When tetragonal SrSnO3 ((001) plane strained biaxially by +1.5%) is calculated with PBEsol (remark: doubtful), the directionally averaged hole effective mass (harmonic mean) is 1.819 m₀. We ran r²SCAN on Na5CuO2Te (space group No. 123) (remark: doubtful: the cell may not be fully relaxed) and found that its directionally averaged hole effective mass (harmonic mean) is 1.238 m₀. When BaSrRhH5 (space group No. 44) (+1.2% strain applied along the [100] axis) is calculated with vdW-DF-cx (remark: doubtful), the directionally averaged hole effective mass (harmonic mean) is 1.797 m₀. We ran PBEsol on CdPb4SeTe4 (space group No. 44) (remark: doubtful) and found that its directionally averaged hole effective mass (harmonic mean) is 0.157 m₀. We ran r²SCAN on Lu2SSe2 (space group Immm) (+1% uniaxial strain along [001]) and found that its directionally averaged hole effective mass (harmonic mean) is 0.382 m₀, its strain energy is 0.407 meV atom⁻¹ and its uniaxial stress σ (positive in tension) is 0.600 GPa. We ran r2SCAN+D3(BJ) on C16Cl8N2 (space group No. 2) (remark: doubtful) and found that its directionally averaged hole effective mass (harmonic mean) is 5.516 m₀. When C4Br2F6Te (space group No. 15) is calculated with rVV10 (remark: doubtful), the directionally averaged hole effective mass (harmonic mean) is 2.278 m₀. We ran PBEsol on Sn4GeTe5 (space group No. 79) ((001) plane strained biaxially by +3%) and found that its directionally averaged hole effective mass (harmonic mean) is 0.149 m₀, its strain energy is 20.51 meV atom⁻¹ and its mean in-plane normal stress in the tension-positive convention is 3.463 GPa. When Ba2ScBiPb2O9 (space group No. 65) (at the lattice parameters of Ba2ScBiTi2O9) is calculated with PBEsol (remark: doubtful), the directionally averaged hole effective mass (harmonic mean) is 0.818 m₀. When PbB2O4 (space group No. 66) is calculated with r²SCAN, the directionally averaged hole effective mass (harmonic mean) is 1.616 m₀ and the optical transition energy (median) is 8.729 eV. We ran HISS on KRb3Li4Te4 (space group No. 107) ((001) plane strained biaxially by -0.5%) (remark: doubtful) and found that its directionally averaged hole effective mass (harmonic mean) is 0.789 m₀. When monoclinic Ag2CO3 is calculated with BEEF-vdW (remark: doubtful), the directionally averaged hole effective mass (harmonic mean) is 1.269 m₀.